First-principles data

rev-vdW-DF2 predicts that the band of the antisymmetric Hf-N stretch of NH2 bonded to Hf (2 modes per cell) at the reacting site after the step N-HfCl(NH2)2* + NH3 → N-Hf(NH2)3* + HCl (earlier: HfCl4 binds at N-H and loses Cl as HCl, then NH3 replaces the grafted group's Cl with NH2, releasing HCl (twice)) on (0001) surface of β-Si$_3$N$_4$ bearing 6.0 NH$_2$ and 6.0 NH per square nanometer (1.5 nm² supercell) (remark: the product may have lower forms) has an average length of the stretching bonds of 2.110 Å.
GGA-PBEsol gives the band of the Si-H stretch of SiH bonded to three Si (the lower in wavenumber of 2 such; one mode per cell) at the reacting site after the step Si-H* + Mo(NtBu)2(NMe2)2 → Si-Mo(NtBu)2(NMe2)* + HNMe2 on H–Si(100)(2×1) with one Si–H bond per dimer atom (1.2 nm² supercell) (remark: the product may have lower forms) an average length of the stretching bonds of 1.511 Å.
GGA-PBEsol gives the band of the symmetric Co-C stretch of CH bonded to two C and Co (one mode per cell) at the reacting site after the step CoCp(CO)2 → Co(C5H5)(CO)* + CO* on adsorbate-free Ir(111) (1.0 nm² supercell) (remark: the product may have lower forms) an average length of the stretching bonds of 2.052 Å.
rev-vdW-DF2 predicts that the band of the Hf-O stretch of OH bonded to Hf (mixed with the bend of OH bonded to Hf; the 2nd highest in wavenumber of 3 such; one mode per cell) at the reacting site after the step O-HfCl(OH)2* + H2O → O-Hf(OH)3* + HCl (earlier: HfCl4 binds at O-H and loses Cl as HCl, then H2O replaces the grafted group's Cl with OH, releasing HCl (twice)) on α-cristobalite SiO$_2$(101) with a single-silanol density of 4.9 nm⁻² (1.6 nm² supercell) (remark: the product may have lower forms) has an average length of the stretching bonds of 1.999 Å.
r2SCAN+rVV10 predicts that the band of the Si-H stretch of SiH bonded to three Rh (one mode per cell) at the reacting site before the step SiH3* → SiH2* + H* (earlier: SiH4 dissociates at its bond to H) on adsorbate-free Rh(111) (1.0 nm² supercell) (remark: two H had left the Si atom beforehand, which the equation doesn't show) has an average length of the stretching bonds of 1.490 Å and a Cartesian interatomic force constant along the bond of 16.5 eV/Å².
rev-vdW-DF2 gives the band of the O-H stretch of OH bonded to Ga and Ti (one mode per cell) at the reacting site after the step O-H* + TiCl4 → O-TiCl3* + HCl on amorphous InGaZnO4 with 6.9 OH per nm² (1.2 nm² cell) (remark: one small patch, and a learned potential made the glass; the product may have lower forms) an average length of the stretching bonds of 0.980 Å.
r2SCAN+rVV10 predicts that the band of the antisymmetric C-H stretch of CH3 bonded to N (the higher in wavenumber of 2 such; 5 modes per cell) at the reacting site after the step O-H* + Hf(NMe2)4 → O-Hf(NMe2)3* + HNMe2 on AlN(10-10), with one OH on each top Al and one H on each top N (0.9 nm² cell) (remark: the product may have lower forms) has an average length of the stretching bonds of 1.096 Å.
GGA-PBEsol gives the band of the symmetric Mo-O stretch of O bonded to Mo and Ti (one mode per cell) at the reacting site after the step MoO2Cl* → MoO2* + Cl* (earlier: MoO2Cl2 dissociates at its bond to Cl) on clean (101) surface of anatase TiO$_2$ (1.2 nm² supercell) (remark: the product may have lower forms) an average length of the stretching bonds of 1.801 Å.
rev-vdW-DF2 predicts that the band of the antisymmetric Mo-O stretch of O bonded to Hf and Mo (2 modes per cell) at the reacting site before the step O-MoO2Cl* + H2O → O-MoO2(OH)* + HCl (earlier: MoO2Cl2 binds at O-H and loses Cl as HCl) on OH-covered monoclinic HfO$_2$($\bar{1}$11) (2.3 terminal OH nm⁻², 2.3 bridging OH nm⁻²) (1.3 nm² supercell) has an average length of the stretching bonds of 1.784 Å.
r2SCAN+rVV10 gives the band of the antisymmetric Hf-O stretch of O bonded to two Al and Hf (mixed with the bend of OH bonded to two Al; skeletal bend at Al bonded to six O; the lower in wavenumber of 2 such; one mode per cell) at the reacting site after the step O-H* + (O)2HfCl2* → (O)3HfCl* + HCl (earlier: HfCl4 binds at O-H and loses Cl as HCl, then the grafted group loses Cl as HCl to another O-H) on (0001)-oriented α-Al$_2$O$_3$ with a hydroxylated surface (15.3 bridging OH sites/nm²) (1.4 nm² supercell) (remark: the product may have lower forms) an average length of the stretching bonds of 1.923 Å and a Cartesian interatomic force constant along the bond of 22.9 eV/Å².
rev-vdW-DF2 gives the band of the Mo-O stretch of O bonded to Mo and Sn (one mode per cell) at the reacting site after the step MoO2Cl2 → MoO2Cl* + Cl* on adsorbate-free rutile SnO$_2$(110) (1.3 nm² supercell) (remark: the product may have lower forms) an average length of the stretching bonds of 1.796 Å.
GGA-PBEsol gives the band of the symmetric Ru-O stretch of O bonded to Mo and two Ru (one mode per cell) at the reacting site after the step MoO2Cl2 → MoO2Cl* + Cl* on Ru(0001)-(2×2)-O (hcp hollow, 1/4 ML) (1.0 nm² supercell) (remark: the product may have lower forms) an average length of the stretching bonds of 2.100 Å.